- YBi (Pm-3m): HSE06 (remark: doubtful: it includes the strain energy of another functional's geometry) formation energy -0.77 eV/atom; vs measured: YBi (NaCl type, Fm-3m): formation enthalpy -44 kcal/mol